Calculations on V2BS (P63/mmc, #194) with DFT-r2SCAN yield a ΔH_f of -0.83 eV/atom.
With r²SCAN+D4, we obtain for S3O4F6 (P1) a ΔH_f of -1.57 eV/atom.
Calculations on orthorhombic VIr with DFT-PBE yield a ΔH_f of -0.53 eV/atom.
With DFT-PBE, we obtain for MgC2N4H2 (P-4, #81) a ΔH_f of -0.24 eV/atom.
Experimentally, Ag2O3 (Fdd2) has a formation enthalpy of 33.9 kJ/mol (298 K). With r²SCAN+rVV10, we obtain for Ag2O3 (Fdd2, #43) a ΔH_f of -0.09 eV/atom.
Calculations on Fe2VO4 (C2/m, #12) with r²SCAN+U yield a ΔH_f of -1.94 eV/atom.
With r²SCAN+rVV10, we obtain for YBiTe3 (P21/m) a ΔH_f of -0.94 eV/atom.
With r²SCAN+U, we obtain for LiVO2F2 (P21, #4) a ΔH_f of -2.70 eV/atom.
With DFT-r2SCAN, we obtain for LaAg3Fe4O12 (Im-3) a ΔH_f of -1.40 eV/atom.
With r²SCAN+U+rVV10, we obtain for MnCl (P-3m1, #164) a ΔH_f of -0.94 eV/atom.
Calculations on Li4CuCl5 (C2/m, #12) with DFT-PBEsol yield a ΔH_f of -1.55 eV/atom.
Calculations on YTe3 (Cmcm, #63) with rev-vdW-DF2 yield a ΔH_f of -0.95 eV/atom.
With DFT-r2SCAN, we obtain for Sc6ZrAs3 (P63mc, #186) a ΔH_f of -0.99 eV/atom.
With r²SCAN+U+rVV10, we obtain for CsMnCl4 (R-3, #148) a ΔH_f of -1.65 eV/atom.
Experiment gives FeTiO3 (ilmenite, R-3) a formation enthalpy of -1232 kJ/mol (298 K). Calculations on FeTiO3 (C2, #5) with r²SCAN+U yield a ΔH_f of -2.55 eV/atom.
Calculations on KSrCl3 (R-3, #148) with r²SCAN+rVV10 yield a ΔH_f of -2.63 eV/atom.
Calculations on TaMoO4 (I41md, #109) with DFT-HSE06 yield a ΔH_f of -2.42 eV/atom.
Calculations on Zr3Ni7B2 (R-3m, #166) with DFT-r2SCAN yield a ΔH_f of -0.46 eV/atom.
Calculations on PbIF (P4/nmm, #129) with vdW-DF-cx yield a ΔH_f of -1.51 eV/atom.
Calculations on GdBiThO2 (Cmce, #64) with DFT-r2SCAN yield a ΔH_f of -2.92 eV/atom.
With r²SCANh, we obtain for LiBaTaSe4 (I-4, #82) a ΔH_f of -1.47 eV/atom.
With r²SCAN+U+rVV10, we obtain for AgFeOBr2 (Pmmn, #59) a ΔH_f of -0.88 eV/atom.
Calculations on BeAlON (P-3m1) with DFT-r2SCAN yield a ΔH_f of -2.16 eV/atom.
Calculations on KCuSe (P63/mmc, #194) with DFT-r2SCAN yield a ΔH_f of -0.81 eV/atom.